First-principles data

* Mo(C6H6)2/Mo(111) adsorption system: rev-vdW-DF2 minimum adsorbate–surface C–Mo distance 2.31 angstrom, minimum adsorbate–surface H–Mo distance 2.07 angstrom, maximum Mo-C bond length within the adsorbate 2.36 angstrom, longest C-C bond length in the adsorbate 1.50 angstrom, C–H bond distance in the adsorbate 1.14 angstrom